When tetragonal Hf15Mg16PbN32 (space group P-4m2) is calculated with r2SCAN meta-GGA, the ρ is 8.60 g cm⁻³, the energy above the lowest-energy combination of other phases is 42 meV per atom and the cohesive energy per atom is 5.91 eV per atom.
We ran r2SCAN meta-GGA on tetragonal Ti8N9 (space group I4/mmm) and found that its ρ is 5.07 g cm⁻³, its cohesive energy per atom is 6.61 eV per atom and its DOS at EF is 0.272 per eV per atom.
We ran r²SCAN+rVV10 on monoclinic Nb6I13F (space group Cc) and found that its ρ is 5.36 g cm⁻³, its energy above the lowest-energy combination of other phases is 36 meV per atom and its cohesive energy per atom is 3.79 eV per atom.
We ran r²SCAN+rVV10 on monoclinic YLa4ON4 (space group Cm) and found that its ρ is 6.86 g cm⁻³, its energy above the lowest-energy combination of other phases is 30 meV per atom, its cohesive energy per atom is 6.34 eV per atom and its DOS at EF is 0.18 per eV per atom.
When tetragonal LiGe3P3 (space group I4/m) is calculated with r²SCAN+rVV10, the ρ is 3.25 g cm⁻³, the energy above the lowest-energy combination of other phases is 79 meV per atom and the cohesive energy per atom is 3.62 eV per atom.
When orthorhombic GeS2 (space group Fdd2) is calculated with r²SCAN+rVV10, the ρ is 2.99 g cm⁻³, the energy above the lowest-energy combination of other phases is 6 meV per atom and the cohesive energy per atom is 3.80 eV per atom. Experimentally, it has a density of 2.94 g/cm³ (orthorhombic, single crystal). Experimentally, GeS2 (phase not stated) has a cohesive energy of 3.63 eV per atom (heats of formation).
We ran r2SCAN meta-GGA on orthorhombic Zr2ON2 (space group Pbca) and found that its ρ is 5.76 g cm⁻³ and its cohesive energy per atom is 7.17 eV per atom.
When cubic Ta8Ir8Sr3Ba12KO48 (space group F-43m) is calculated with DFT (PBEsol), the ρ is 9.16 g cm⁻³, the energy above the lowest-energy combination of other phases is 21 meV per atom and the DOS at EF is 0.22 per eV per atom.
When triclinic MoTeO6 (space group P-1) is calculated with r²SCAN+U, the ρ is 5.50 g cm⁻³ and the energy above the lowest-energy combination of other phases is 17 meV per atom.
When Th2Pd2Sn (space group P4/mbm) is calculated with DFT-LDA, the ρ is 11.65 g cm⁻³, the energy above the lowest-energy combination of other phases is -52 meV per atom and the DOS at EF is 0.48 per eV per atom.
We ran r2SCAN meta-GGA on monoclinic Nb6AlMgLiO11 (space group P21/m) and found that its ρ is 5.69 g cm⁻³ and its cohesive energy per atom is 6.47 eV per atom.
We ran r²SCAN+rVV10 on rhombohedral Sn12HgSe24 (space group R-3) and found that its ρ is 5.88 g cm⁻³, its energy above the lowest-energy combination of other phases is 31 meV per atom, its cohesive energy per atom is 3.30 eV per atom and its DOS at EF is 0.30 per eV per atom.
We ran r2SCAN meta-GGA on tetragonal BiWTi (space group P4/nmm) and found that its ρ is 11.51 g cm⁻³, its energy above the lowest-energy combination of other phases is 98 meV per atom, its cohesive energy per atom is 5.05 eV per atom and its DOS at EF is 0.68 per eV per atom.
We ran r2SCAN meta-GGA on monoclinic RuGa14SiN16 (space group Cm) and found that its ρ is 6.07 g cm⁻³, its energy above the lowest-energy combination of other phases is 134 meV per atom and its cohesive energy per atom is 4.51 eV per atom.
When monoclinic AuCu6O8 (space group P2/m) is calculated with r2SCAN meta-GGA, the ρ is 6.73 g cm⁻³, the energy above the lowest-energy combination of other phases is 38 meV per atom, the cohesive energy per atom is 3.91 eV per atom and the DOS at EF is 0.12 per eV per atom.
When hexagonal W3TaCsTe2S6 (space group P-6m2) is calculated with r²SCAN+rVV10, the ρ is 6.51 g cm⁻³, the energy above the lowest-energy combination of other phases is -4 meV per atom and the cohesive energy per atom is 5.34 eV per atom.
We ran DFT (PBEsol) on Ta3Ag (space group C2/m) and found that its ρ is 15.50 g cm⁻³, its energy above the lowest-energy combination of other phases is 59 meV per atom and its DOS at EF is 0.97 per eV per atom.
We ran r²SCAN+rVV10 on tetragonal TlIr (space group P4/mmm) and found that its ρ is 18.57 g cm⁻³, its energy above the lowest-energy combination of other phases is 558 meV per atom, its cohesive energy per atom is 4.37 eV per atom and its DOS at EF is 0.33 per eV per atom.
When triclinic In15Y15CaSiO48 (space group P1) is calculated with r2SCAN meta-GGA, the ρ is 6.34 g cm⁻³, the energy above the lowest-energy combination of other phases is 66 meV per atom and the cohesive energy per atom is 5.83 eV per atom.
When rhombohedral RbBO2 (space group R-3c) is calculated with r2SCAN meta-GGA, the ρ is 3.30 g cm⁻³, the energy above the lowest-energy combination of other phases is -51 meV per atom and the cohesive energy per atom is 5.60 eV per atom.
When trigonal In2Hf5B8 (space group P-3m1) is calculated with r2SCAN meta-GGA, the ρ is 10.79 g cm⁻³, the energy above the lowest-energy combination of other phases is 44 meV per atom, the cohesive energy per atom is 6.61 eV per atom and the DOS at EF is 0.33 per eV per atom.
When orthorhombic In2Ba2O5 (space group Ima2) is calculated with r2SCAN meta-GGA, the ρ is 6.33 g cm⁻³, the energy above the lowest-energy combination of other phases is 1 meV per atom and the cohesive energy per atom is 4.88 eV per atom.
We ran r2SCAN meta-GGA on Rh2In3Sb (space group Fmm2) and found that its ρ is 9.37 g cm⁻³, its energy above the lowest-energy combination of other phases is 57 meV per atom, its cohesive energy per atom is 3.84 eV per atom and its DOS at EF is 0.39 per eV per atom.
When cubic Cr3Nb3C (space group Fd-3m) is calculated with r2SCAN meta-GGA, the ρ is 7.81 g cm⁻³, the energy above the lowest-energy combination of other phases is 139 meV per atom, the cohesive energy per atom is 5.45 eV per atom and the DOS at EF is 0.19 per eV per atom.